| compound | symmetry | method | calculated VBM–CBM gap [eV] |
|---|---|---|---|
| K5CuSb2 | R-3m | HSE06 hybrid DFT | 1.50 |